optB86b-vdW run on InSe/InSe bilayer at 0° twist with its top layer translated halfway from AbbA BccB to AbbA CaaC registry, biaxial strain of +4%, stacking sequence read from the bottom up, capital letters denote anions (remark: not checked against measurements; sensitive to the choice of valence shells) finished: energy relative to AbbA BccB stacking = 26.92 meV per unit cell, interlayer spacing between the facing atomic planes = 3.076 Å